Calculated properties

Crystal  Symmetry  Case  Functional  Result
Hf2NbAg  P4/mmm  (110) surface, 7.1 Å film  r2SCAN meta-GGA  electron work function 4.22 eV
A15 Mo3Si  Pm-3n  Pd replacing Si, 25% Pd doping  HSE06 hybrid DFT  near-Fermi-level density of states (DOS, window half-width ≈ 0.4 eV) 0.403 states/eV per atom